First-principles data

1. orthorhombic SnGe2Si3N8 (Imm2, orthorhombic), O_{N} center (next to 2 Ge and 2 Si), 1 in 16: MACE-MPA-0 (machine-learned potential) substitution energy -2.11 eV
2. AgNCO (P21/m), Sn substituting for N, 1 in 8: HSE06+D3(BJ) calculated widest gap near the Fermi level 1.235 eV, calculated gap between filled and empty levels 1.210 eV, net spin moment of the cell 1 μB, largest spin moment on one atom 0.266 μB
3. tetragonal Mo8Ta (I4/mmm, tetragonal), (110) surface plane, 13.3 Å film: HSE06 hybrid DFT work function 4.54 eV
4. monoclinic WFe3B4 (Pc, monoclinic): MACE-MPA-0 (machine-learned potential) transverse speed of sound in a polycrystal 3.625 km/s, elastic Debye temperature 585.8 K